Within r²SCAN-D4/SMD//B3LYP-D4 with no outer waters, the aqueous conversion of [WO3(C3H4O3)]²⁻ (distorted trigonal bipyramidal, singlet, ligand bound by 1 alcohol O and 1 carboxyl O) to [WO3(C3H4O3)(H2O)]²⁻ (octahedral, singlet, ligand bound by 1 alcohol O and 1 carboxyl O) (balanced by liquid water; ligand, in any protonation state: L-lactate) (remark: not checked against measurements) is found to have a standard ΔG at 25 °C of 19.3 kJ mol⁻¹.
Within ωB97M-V/SMD//B3LYP-D4 with 12 explicit outer waters and a learned potential's vibrations, the aqueous conversion of [Bi(C2H4NO2)2(H2O)4]⁺ (square antiprismatic, singlet, ligand bound by 2 amine N and 2 carboxyl O) to [Bi(C2H4NO2)(C2H5NO2)(OH)(H2O)3]⁺ (pentagonal bipyramidal, singlet, ligand bound by 1 amine N and 2 carboxyl O, protonated at amine N) (balanced by liquid water; ligand, in any protonation state: glycinate) (remark: not checked against measurements; unsure by about 10 kJ/mol) is found to have a standard ΔG at 25 °C of 12.0 kJ mol⁻¹.
Within ωB97M-V/SMD//B3LYP-D4 with no outer waters, the aqueous conversion of [Hg(C2H3O2)(OH)(H2O)2] (distorted seesaw, singlet, ligand bound by 1 carboxyl O) to [Hg(C2H3O2)(OH)] (linear, singlet, ligand bound by 1 carboxyl O) (balanced by liquid water; ligand, in any protonation state: acetate) (remark: not checked against measurements) is found to have a standard ΔG at 25 °C of -14.1 kJ mol⁻¹.
the aqueous conversion of [RuO2(C2H3O2)(OH)(H2O)] (trigonal bipyramidal, triplet, ligand bound by 1 carboxyl O) to [RuO(C2H3O2)(OH)3(H2O)] (octahedral, singlet, ligand bound by 1 carboxyl O) (balanced by liquid water; ligand, in any protonation state: acetate) was studied in ωB97M-V/SMD//B3LYP-D4 with no outer waters (remark: not checked against measurements), where its standard ΔG at 25 °C equals 23.5 kJ mol⁻¹.
Within ωB97M-V/SMD//B3LYP-D4 with 12 explicit outer waters and a learned potential's vibrations, the aqueous conversion of [Cd(C2H7O7P2)(H2O)4]⁺ (octahedral, singlet, ligand bound by 1 alcohol OH and 1 phosphoryl O, protonated at coordinated alcohol O and phosphoryl O ×3) to [Cd(C2H7O7P2)(H2O)5]⁺ (octahedral, singlet, ligand bound by 1 phosphoryl O, protonated at alcohol O and phosphoryl O ×3) (balanced by liquid water; ligand, in any protonation state: 1-hydroxyethane-1,1-diphosphonate) (remark: not checked against measurements; unsure by about 10 kJ/mol) is found to have a standard ΔG at 25 °C of 4.0 kJ mol⁻¹.
Within ωB97M-V/SMD//B3LYP-D4 with 12 explicit outer waters and a learned potential's vibrations, the aqueous conversion of [Pb(C2O4)2(H2O)]²⁻ (square pyramidal, singlet, ligand bound by 4 carboxyl O) to [Pb(C2O4)2]²⁻ (seesaw, singlet, ligand bound by 4 carboxyl O) (balanced by liquid water; ligand, in any protonation state: oxalate) (remark: not checked against measurements; unsure by about 10 kJ/mol) is found to have a standard ΔG at 25 °C of 9.0 kJ mol⁻¹.
Within PBE0-D3(BJ)/SMD//B3LYP-D4 with no outer waters, the aqueous conversion of [Mo(C6H4O2)(OH)2(H2O)2] (distorted octahedral, triplet, ligand bound by 2 phenolic O) to [MoO(C6H4O2)(H2O)3] (octahedral, singlet, ligand bound by 2 phenolic O) (balanced by liquid water; ligand, in any protonation state: catecholate) (remark: not checked against measurements) is found to have a standard ΔG at 25 °C of 31.2 kJ mol⁻¹.
the aqueous conversion of [MoO(C2O4)(OH)(H2O)2] (distorted octahedral, doublet, ligand bound by 2 carboxyl O) to [MoO(C2O4)(OH)(H2O)] (trigonal bipyramidal, doublet, ligand bound by 2 carboxyl O) (balanced by liquid water; ligand, in any protonation state: oxalate) was studied in r²SCAN-D4/SMD//B3LYP-D4 with no outer waters (remark: not checked against measurements), where its standard ΔG at 25 °C equals 9.4 kJ mol⁻¹.
the aqueous conversion of [Ga(C5H7NO4)(H2O)3]⁺ (octahedral, singlet, ligand bound by 1 amine N and 2 carboxyl O) to [Ga(C5H8NO4)(OH)(H2O)3]⁺ (octahedral, singlet, ligand bound by 1 amine N and 1 carboxyl O, protonated at carboxyl O) (balanced by liquid water; ligand, in any protonation state: L-glutamate) was studied in ωB97M-V/SMD//B3LYP-D4 with no outer waters (remark: not checked against measurements), where its standard ΔG at 25 °C equals 6.7 kJ mol⁻¹.
the aqueous conversion of [RuO(OH)4] (square pyramidal, singlet) to [RuO2(OH)2(H2O)] (trigonal bipyramidal, triplet) (balanced by liquid water) was studied in ωB97M-V/SMD//B3LYP-D4 with 12 explicit outer waters and a learned potential's vibrations (remark: not checked against measurements; unsure by about 10 kJ/mol; a structure keeps a stray imaginary mode), where its standard ΔG at 25 °C equals 9.0 kJ mol⁻¹.
Within ωB97M-V/SMD//B3LYP-D4 with no outer waters, the aqueous conversion of [TiCl2(OH)(H2O)3] (octahedral, doublet) to [TiCl2(OH)(H2O)2] (trigonal bipyramidal, doublet) (balanced by liquid water) (remark: not checked against measurements) is found to have a standard ΔG at 25 °C of 14.2 kJ mol⁻¹.
Within PBE0-D3(BJ)/SMD//B3LYP-D4 with no outer waters, the aqueous conversion of [Ge(C6H5O7)]⁻ (distorted trigonal pyramidal, singlet, ligand bound by 1 alcohol O and 2 carboxyl O, protonated at carboxyl O) to [Ge(C6H6O7)(OH)]⁻ (trigonal pyramidal, singlet, ligand bound by 1 alcohol O and 1 carboxyl O, protonated at carboxyl O ×2) (balanced by liquid water; ligand, in any protonation state: citrate) (remark: not checked against measurements) is found to have a standard ΔG at 25 °C of 20.6 kJ mol⁻¹.